Calculated properties

porous organosilicate glass (SiCOH) with two methyl groups to three Si (modelled as Si27C18O45H54), one Cl2 molecule | r²SCAN on r²SCAN+rVV10 geometries (remark: not checked against measurements; the glass is a bond-switching model; for the intact gas, which may also react with the glass) | E(host + gas) − E(host) − E(free gas) at the most stable site (median of 5 cells) -0.20 eV
amorphous SiO$_{2}$ (densified), one triplet O2 molecule | r²SCAN+rVV10 (remark: not checked against measurements; the glass is a bond-switching model; the search can miss sites where the gas takes an electron or reacts) | E(host + gas) − E(host) − E(free gas) at the most stable site (median of 5 cells) -0.14 eV | median solution energy over 5 cells with zero-point correction (most favourable site in each, relative to the free gas, negative if bound) -0.10 eV
amorphous Si$_{36}$F$_{8}$O$_{68}$ representing fluorosilicate glass (SiOF) with 7 at.% F, one triplet O2 molecule | rev-vdW-DF2 on r²SCAN+rVV10 geometries (remark: not checked against measurements; the glass is a bond-switching model; the search can miss sites where the gas takes an electron or reacts) | E(host + gas) − E(host) − E(free gas) at the most stable site (median of 5 cells) -0.25 eV